Computed values

LiCdSbF6 (P312) by r²SCAN → CBM effective mass 0.78 m_0
FrBrCl₂ (R-3m, rhombohedral) by r2SCAN+rVV10 → CBM effective mass 1.00 m_0
CaNb2S4 (Pbcm) by r²SCAN → CBM effective mass 0.75 m_0
CaSb10O10S6 (C2/c) by r²SCAN → CBM effective mass 2.10 m_0
Cs2SiTe2Se (C2/m) by r2SCAN+rVV10 → CBM effective mass 1.40 m_0
ClO2 (Pbca) by r2SCAN+rVV10 → CBM effective mass 6.80 m_0
Ba₂MgTe₃O₁₂ (R-3m, rhombohedral) by r²SCAN → CBM effective mass 0.41 m_0
Rb₃RhF₆ (C2/m, monoclinic) by r²SCAN → CBM effective mass 5.90 m_0
K₃Np₂PuTe₆ (C2/m, monoclinic) by r2SCAN+rVV10 → CBM effective mass 6.40 m_0
Ag₃CuO₂ (R-3m, rhombohedral) by r²SCAN → CBM effective mass 1.00 m_0
PbGaCl₃ (C2/m, monoclinic) by r2SCAN+rVV10 → CBM effective mass 0.73 m_0
CaBi₃O₄Br₃ (I4mm, tetragonal) by r2SCAN+rVV10 → CBM effective mass 0.34 m_0